* gas-phase dissociative electron attachment e⁻ + B(OEt)2 → B(OEt)⁻ (as loosely held pieces) + OEt: ωB97M-V//ωB97X-D3(BJ) (remark: not checked against measurements; a structure keeps a stray imaginary mode) thermodynamic energy threshold E_thr at 0 K 2.61 eV
* transition state of the gas-phase abstraction Al(CH3CH(CH3)O)(CH3)2 + CH3 → Al(CH3C(CH3)O)(CH3)2 + CH4, doublet path: ωB97X-D3(BJ) modulus of the imaginary frequency ω‡ 1354 1/cm, total Hirshfeld charge of the reactant 1 fragment 0.03 e, summed atomic spin populations Σρ_spin of the reactant 1 fragment 0.44
* gas-phase reaction WF6 + SiH3OH → W(OSiH3)F5 + HF, second reactant: a molecular model of a lone silanol, in its smallest model; surface modeled: silica: r2SCAN-D4//ωB97X-D3(BJ) (remark: not checked against measurements) ΔHr(T = 298 K) -8.0 kJ mol⁻¹
* a parallel bilayer of WS2 on MoS2 in AbA BcB stacking, sites lettered from the bottom, anions in capitals, strained to a common lattice, doped by two symmetric gates, carriers at 300 K, atoms held fixed, steps are vacuum above minus below, each extrapolated to the plane midway between the outermost atoms: DFT-LDA (remark: the same calculation in r2SCAN+rVV10 missed its lab check) potential step at an electron density of 3×10¹³ cm⁻² 78.3 mV
* wurtzite AlN (space group P63mc), Cl on N's site, charge +2, atom: Al with 3 N at 1.82 to 1.83 Å and 1 Cl at 2.29 Å, 2.3 Å from the defect: r2SCAN meta-GGA ground-state Bader charge of Al 2.38 e, change in Al Bader charge relative to the perfect crystal -0.02 e
* Co-segregated Ru(0001)/3C-SiC(111) coincidence interface, Si-terminated, substituting on the most compressed Ru site, one solute atom per 0.76 nm², matched at 4:3 surface cells, rotated by 30°, SiC strained by 1.4% and 1.4%: r2SCAN meta-GGA (remark: not checked against measurements; an idealized interface, with no sites tried inside the SiC) E_seg vs. substitutional solute in bulk Ru (E_seg < 0: segregation favored) -0.10 eV
* gas-phase dissociative ionization e⁻ + WCp2H → WCp2⁺ + H + 2 e⁻: B2GP-PLYP-D3(BJ)//ωB97X-D3(BJ) (remark: not checked against measurements) thermodynamic energy threshold E_thr at 0 K 8.91 eV
* dissociative electron attachment to gas-phase GaClBr2 yielding Cl⁻ and GaBr2: ωB97M-V//ωB97X-D3(BJ) (remark: not checked against measurements) thermodynamic energy threshold E_thr at 0 K 0.45 eV
* ordered In0.75Al0.25As (space group P-43m, no. 215), copper interstitial defect, an ordered alloy, in the growth that favours it most, with chemical potentials relative to the elements of 0 eV for Cu: r2SCAN+rVV10 with HSE06 band edges + a hydrogenic model with r2SCAN's band mass (remark: a lower state may be missing; not checked against measurements) formation energy in the 0 charge state with the Fermi level at the valence band maximum 1.48 eV
* 2×1-reconstructed Si(001), otherwise H-terminated, reaction Si3H8(g) → SiH(SiH3)2* + H* (dissociative adsorption) at the two atoms of one dimer (bare Ge and bare Ge), 2.36 nm² cell: transition-state theory on r2SCAN+rVV10 (remark: this method missed its lab check on barriers) common logarithm of the rate constant in s⁻¹ for the adsorbed reactant to cross the barrier at 800 °C 10.2, common logarithm of the rate constant in s⁻¹ for the adsorbed reactant to cross the barrier at 1000 °C 10.5
* gaseous WO2Me2, name: dimethyldioxotungsten: ωB97X-D3(BJ) energy of zero-point vibrations 2.109 eV
* hydroxylated (-111) face of monoclinic-phase HfO2 bearing 2.3 terminal and 2.3 bridging OH groups per square nanometer, intact adsorbed H2S, coverage 0.76 per nm²: r2SCAN on r2SCAN+rVV10 geometries adsorbate-induced VL shift vs. the surface before adsorption -0.06 eV
* gas-phase reaction AuI → Au + I: ωB97M(2)//PBE0-D3(BJ) (remark: not checked against measurements) bond dissociation enthalpy at 298 K 229.6 kJ mol⁻¹
* Cl substituting for O in an orthorhombic Hf0.5Zr0.5O2 stack between TiN(111) electrodes with 5.6 nm⁻² excess O, 1.5 Å from the electrode's outer plane at interface 1, at a site bonded to 2 Hf + 3 Ti, 6.3×10¹³ per cm²: DFT (PBEsol) (remark: one site in one model; not checked against measurements) E^f at EF of the metal electrode, vs. Cl2 and O2 molecules 4.89 eV
* initially unpassivated platinum (110) surface with chlorine adsorbed to an areal density of 2.3 atoms/nm², 0.87 nm² cell: r2SCAN+rVV10 (remark: from a provisional projection; its electronic state is in doubt; r2SCAN+rVV10's magnetism here may be an artefact) baseline mean ICOHP per surviving Pt–Pt back bond, prior to modification, surface Pt that goes on to bond 1 added Cl -1.25 eV, average back-bond ICOHP to Pt after surface modification (unbroken bonds, surface Pt with 1 added Cl) -1.15 eV
* Mg_Nb defect 4.6 Å below the Nb(110) surface: rev-vdW-DF2 (remark: this method missed its lab check on pure metals) substitution energy of Mg for Nb relative to bulk Mg and bulk Nb 0.83 eV
* a 6-atom Mg cluster on graphene, lowest form found, unreacted with the surface: rev-vdW-DF2 (remark: the same calculation in r2SCAN+rVV10 missed its lab check; a larger cell may hold a lower, longer shape) binding energy per atom relative to isolated adatoms (positive = bound) 0.26 eV, reaction energy for cluster(N) → cluster(N−1) + isolated adatom, all adsorbed 0.45 eV, per-atom energy with the bulk metal as zero 0.96 eV, Eb/n relative to isolated gas-phase atoms (positive = bound) 0.42 eV, dissociation energy into adsorbed 4-atom and 2-atom clusters 0.65 eV, dissociation energy into adsorbed 3-atom and 3-atom clusters 1.15 eV
* F ingress at the Si-terminated (111) face of CoSi2, 2.0 F atoms/nm², from its most stable site up to 2.58 Å deep to that 2.58 to 5.16 Å deep: BEEF-vdW on rescaled rev-vdW-DF2 geometries (remark: not checked against measurements; the thin clean slab is slightly more stable with its upper planes slid) effective barrier for the overall process, ZPE not included 0.57 eV
* a free-standing (101) film of 6 cation layers cut from tetragonal (P42/nmc) HfO2, indexed on a 3.6 × 3.6 × 5.2 Å cell, bare, doped with 2 Lu for Hf and 1 O vacancy per 45 Å² cell, dopants in the middle layers: r2SCAN on r2SCAN+rVV10 geometries (remark: not checked against measurements; includes the doped film's leaving its phase) solution energy (taking up bixbyite Lu2O3 and giving off monoclinic HfO2) -0.510 eV per Lu, vacuum-level step change abs(ΔE_vac(doped) − ΔE_vac(undoped)) 0.23 eV
* the reaction Ti(cyclo[CCHCHCHCH])Cl3* → TiCl3* + cyclo[CCHCHCHCH]* on Si-terminated C54-TiSi2(111): rev-vdW-DF2 (remark: this method missed its lab check) reaction barrier measured from the adsorbed reactant 1.10 eV
* conversion of adsorbed CH3OH and adsorbed oxygen into adsorbed CH3O and adsorbed OH on Ru(0001): harmonic transition-state theory on RPBE//rev-vdW-DF2 log10(kf/s⁻¹) at 200 °C, per site at unit coverages 8.1, log10(kf/s⁻¹) at 300 °C, per site at unit coverages 8.8, log10(kf/s⁻¹) at 400 °C, per site at unit coverages 9.4, base-10 logarithm of the per-site reverse rate constant in s⁻¹ at 300 °C and unit coverages 10.8
* Bi atom inserted into amorphous Al2O3, charge -1, Fermi level at mid-gap, mean over cells' lowest sites: r2SCAN+rVV10 on r2SCAN geometries (remark: not checked against measurements; a learned potential made the glass) solution energy with bulk bismuth as the reference state 4.21 eV, dissolution energy with respect to a free Bi atom 1.67 eV
* gas-phase dissociative electron attachment e⁻ + Ge(OMe)3 → Ge(OMe)2 + OCH3⁻: CCSD(T)//ωB97X-D3(BJ) (remark: not checked against measurements) thermodynamic energy threshold E_thr at 0 K 0.01 eV
* first intermediate in the aqueous cleavage of the Ge-O bond of GeF3-OGe(OH)3 (a cluster model of GeO2) by HF with H3O⁺, 3 further explicit waters, etchant at 1 mol/L, its parts already together, associative path; at this point: adduct: B3LYP-D4/C-PCM distance between the central Ge and the leaving O 1.767 Å
* N + Sc system (two neutral atoms in free space), lowest electronic state found, classical scattering by the repulsive part of the potential, Sc striking N at rest, by laboratory energy: scalar-relativistic r2SCAN (remark: not checked against measurements; the basis may hold a barely bound electron too tightly) stopping cross section due to elastic nuclear collisions at 1263 eV 532 eV Å², stopping cross section due to elastic nuclear collisions at 4210 eV 793 eV Å², stopping cross section due to elastic nuclear collisions at 12629 eV 945 eV Å²
* rutile TiO2 with 2 B for Ti and 1 O vacancy in 8 formula units, lowest arrangement found, stress-free, space group P1: r2SCAN+rVV10 (remark: not checked against measurements; the rutile cell is probably only metastable) O character of the VBM 0.97, proportion of the conduction band edge derived from titanium states 0.95, proportion of the conduction band edge derived from oxygen states 0.05
* Zr2Zn (space group I4/mmm), r2SCAN structure: PBEsol + Boltzmann transport with a constant mean free path (remark: not checked against measurements; the lattice has imaginary phonons at 295 K in one or more functionals) transverse orbital magnetoresistance ratio averaged over three axes for field times mean free path of 100 T nm 0.82 %, transverse orbital magnetoresistance ratio averaged over three axes for field times mean free path of 1000 T nm 37 %, orbital Δρ/ρ (B ∥ I, three-axis average, Bℓ = 100 T nm) 0.45 %, orbital Δρ/ρ (B ∥ I, three-axis average, Bℓ = 1000 T nm) 18 %
* gas-phase reaction [Ti(iPr)4]2 → 2 Ti(iPr)4: PBE0-D3(BJ) (remark: not checked against measurements; the dimer is a loose pair) Δ_dissH(298 K) 24.6 kJ mol⁻¹, reaction entropy at 298 K and 1 bar 193 J/(mol K)
* quartz (SiO2) (space group P3_221, no. 154), defect pair of a hydrogen interstitial defect and phosphorus at the silicon position, charge 0, C1 symmetry, local vibrational mode: the 6th highest of 6, mostly of atoms other than the defect's H and P, in a phonon gap: r2SCAN meta-GGA fraction of the mode's kinetic energy on one O atom 1.63 Å from the defect P atom 0.35, fraction of the mode's kinetic energy on one O atom 1.67 Å from the defect P atom 0.25, modal KE fraction (nearby Si, higher value of 2) 0.13, squared amplitude of the normalized mass-weighted eigenvector on a nearby Si atom (smaller value of 2 such atoms) 0.11, fraction of the mode's kinetic energy on one O atom 1.60 Å from the defect P atom 0.06
* charge-compensated La/Gd co-doped polar orthorhombic HfO2 (Pca2_1) with La on 6.25% and Gd on 6.25% of cation sites and vacancies on 3.12% of O sites, stress-free, one quasi-random Hf28La2Gd2O62 cell, uniform polarization reversal with the polar and spacer layers swapping roles: DFT (PBEsol) (remark: the same calculation in r2SCAN+rVV10 missed its lab check; includes an atom's hop to another site; real films switch at far lower fields) intrinsic coercive field from the maximum slope of the switching path, forward 12.9 MV/cm, intrinsic coercive field from the maximum slope of the switching path, backward 7.1 MV/cm
* short-circuited IrO2(100)/Hf0.5Zr0.5O2(001)/IrO2(100) capacitor with a polar Pca2_1 film and O-terminated electrodes, 8 cation planes thick, ordered alloy, rutile IrO2 strained to fit the film, abrupt single-domain model, polarization counted from cubic fluorite, planes counted from the interface that the polarization points away from: r2SCAN+rVV10 (remark: not checked against measurements; the film became distorted at an interface) LDOS at EF (cation plane 7) 0.0028 per eV per cation, LDOS at EF (cation plane 8) 0.048 per eV per cation
* polar o-phase (Pca21) ZrO2 (100) film with 6 layers of metal ions and vacuum on both sides, polar axis c, in-plane lattice relaxed, with areas as cut, bare: HSE06 on r2SCAN+rVV10 geometries (remark: not checked against measurements; the film left that phase as it relaxed, and what it became depends on the search) surface excess energy per unit area relative to the parent crystal, averaged over both sides 0.970 J/m2, E − E(bulk monoclinic P21/c) 322.3 meV per cation, magnitude of the vacuum-level step across the film 0.00 eV